Computed values

At the LDA level, rhombohedral PbGePAs (R3m) (remark: doubtful) shows a harmonic mean of the directional hole effective masses of 0.353 m_e.
According to PBE, cubic barium selenate (F-43m) (remark: doubtful) has a harmonic mean of the directional hole effective masses of 2.140 m_e.